Computed values

- Zr2Be17 in R-3m, No. 166, Na_Zr, 1 out of 4: r2SCAN+rVV10 mean density of states in a window of roughly ±0.4 eV centred on E_F 0.167 states/eV per atom
- InAgZr2 in I4/mmm, No. 139, neutral Zr_In, supercell of 32 atoms: r2SCAN+SOC mean density of states in a window of roughly ±0.4 eV centred on E_F 0.971 states/eV per atom
- HfTaNb in P3m1: r2SCAN+D3(BJ)-ATM+SOC mean density of states in a window of roughly ±0.4 eV centred on E_F 1.217 states/eV per atom
- Ga2Ni9Mo in P4/mmm, No. 123, neutral V_Ga, supercell of 48 atoms: DFT-PBEsol mean density of states in a window of roughly ±0.4 eV centred on E_F 0.890 states/eV per atom
- Ti5Si in Cmmm, No. 65, Mn_Ti (site 1 of 3), 1 out of 30: HISS mean density of states in a window of roughly ±0.4 eV centred on E_F 0.684 states/eV per atom
- AgPt2Y5 in Fmmm, No. 69, Ir_Pt, 1 out of 8: DFT-r2SCAN mean density of states in a window of roughly ±0.4 eV centred on E_F 0.943 states/eV per atom
- PtRhLa4Te2 in P2/m, No. 10: DFT-PBEsol mean density of states in a window of roughly ±0.4 eV centred on E_F 0.596 states/eV per atom
- Cr3Co5 in Cmmm: DFT-r2SCAN (remark: doubtful) mean density of states in a window of roughly ±0.4 eV centred on E_F 0.774 states/eV per atom, spin polarization P close to the Fermi level -69.73 %, Hill shear modulus 86.53 GPa, modulus of elasticity (Hill average) 217.2 GPa, maximum spin magnetic moment on a single atom 2.884 μ_B, ν_VRH 0.255
- Sr4ScTi3O12 in Im-3m, neutral Sr-on-Ti antisite, 40-atom cell: DFT-PBEsol mean density of states in a window of roughly ±0.4 eV centred on E_F 0.468 states/eV per atom
- Al5CoTa in P4/mmm, No. 123, neutral Ta_Al (12-fold site), supercell of 28 atoms: DFT-HSE06 mean density of states in a window of roughly ±0.4 eV centred on E_F 0.361 states/eV per atom
- PdPt2F9 in P321, No. 150, neutral V_F (next to 2 Pt), supercell of 36 atoms: DFT-HSE06 (remark: doubtful: the run may have ended in a false, metastable or unconverged electronic or spin state) mean density of states in a window of roughly ±0.4 eV centred on E_F 0.147 states/eV per atom
- L12 Pd3Ti, Co_Pd, 1 out of 24: r2SCAN+rVV10 (remark: doubtful) mean density of states in a window of roughly ±0.4 eV centred on E_F 0.290 states/eV per atom
- Ir4MnV3 in Cmmm, No. 65: DFT-r2SCAN (remark: doubtful) mean density of states in a window of roughly ±0.4 eV centred on E_F 0.706 states/eV per atom, spin polarization P close to the Fermi level -23.07 %, maximum spin magnetic moment on a single atom 3.337 μ_B
- TiNi3Si4 in Pm, neutral Ti interstitial, 32-atom cell: r2SCAN+rVV10 (remark: doubtful: a label or description may not fit the structure that was computed) mean density of states in a window of roughly ±0.4 eV centred on E_F 0.462 states/eV per atom
- HfIrGa5 in P4/mmm, Ge substituting for Ga (12-fold site), 20% Ge: LDA+SOC mean density of states in a window of roughly ±0.4 eV centred on E_F 0.366 states/eV per atom
- TiF, O substituting for F in a sheet, 1 in 18: DFT-r2SCAN mean density of states in a window of roughly ±0.4 eV centred on E_F 0.191 states/eV per atom